Calculations on gaseous Mn(OH)(hfac)⁻ (quintet, anion of: (hexafluoroacetylacetonato)(hydroxo)manganese) with ωB97X-D3(BJ) yield a shortest centre–ligand Mn–O bond distance of 1.911 Å, a maximum centre-to-ligand Mn–O distance of 1.977 Å, a smallest O–Mn–O bond angle of 96 deg and a widest angle at manganese between two Mn–O bonds of 133 deg.